First-principles data

Compound & Case & Theory & Remark & Result \\
\hline
Si(100)-(2×1), with one F on each dimer atom & etch step (*Si)2(*SiF)SiF + ClF(g) → (*Si)(*SiF)SiF2 + *SiCl (ClF breaking the Si-Si back bond), 1.18 nm² cell & HSE06-D3(BJ)//r²SCAN+rVV10 & not checked against measurements & adsorption energy of the pre-reaction complex (negative if exothermic) -0.23 eV; reaction energy ΔE$_{r}$ (product relative to isolated reactants) -3.78 eV \\
α-cristobalite SiO$_{2}$(101) with 4.9 single Si-OH groups per nm² & reaction O-H* + SiMe3(OMe) → O-SiMe3* + MeOH (first ligand exchange), 1.63 nm² cell & HSE06-D3(BJ)//r²SCAN+rVV10 & not checked against measurements & precursor-state adsorption energy before reaction (negative = bound) -0.90 eV; reaction energy ΔE, separated reactants → separated products -0.57 eV; E$_{rxn}$ with the gaseous product still adsorbed, relative to the separated reactants -1.34 eV; desorption energy of the gas-phase product 0.77 eV \\